Calculated properties

Task: estimate the r²SCAN+rVV10 result for a 5-atom Zn cluster on TiN(111) terminated by a complete NH layer at the positions of the next N layer (lowest-energy isomer identified, without surface reaction) (remark: this method missed its lab check; includes a change of depth between the clusters; an idealized termination).
Answer: energy to split into adsorbed clusters of 3 and 2 atoms 1.47 eV